{"compound": "tetragonal LiSc", "space_group": "P4/mmm", "method": "DFT (PBEsol)", "density of states within about 0.2 eV of the Fermi level [states/eV per atom]": 1.160, "mean Fermi velocity [10⁵ m/s]": 2.843}
{"compound": "TiCrAlC", "space_group": "P-3m1", "system": "(10-10) surface, 10.3 Å film", "method": "DFT (PBE)", "remark": "doubtful", "density of states within about 0.2 eV of the Fermi level [states/eV per atom]": 0.896}
{"compound": "rhombohedral GaAlP₂", "space_group": "R3m", "system": "(11-20) surface, 3.9 Å film", "method": "HSE06@PBE", "electron affinity [eV]": 3.46}
{"compound": "MgMnGe", "space_group": "P4/nmm", "system": "(100) surface, 3.9 Å film", "method": "DFT (PBE)", "surface energy [J/m2]": 1.23}
{"compound": "monoclinic RuPt₃Ni₂", "space_group": "C2/m", "method": "DFT (PBEsol)", "volume [Å³/atom]": 13.4}
{"compound": "hexagonal-diamond Ge", "space_group": "P63/mmc", "system": "(11-20) surface, 8.1 Å film, hydrogen-capped", "method": "DFT (PBE)", "surface energy relative to the bulk and H2 molecules [J/m²]": 0.330}
{"compound": "monoclinic CuZr₂", "space_group": "C2/m", "method": "r2SCAN+D3(BJ)-ATM", "theoretical band gap [eV]": 0.00, "experimental value": "CuZr2 (I4/mmm): band gap = 0 eV (a metal, no gap)"}
{"compound": "monoclinic NaLaHfZrO₆", "space_group": "Cm", "method": "DFT (PBEsol)", "mean distance from Zr to its 6 nearest neighbours [Å]": 2.089, "mean distance from Hf to its 6 nearest neighbours [Å]": 2.076}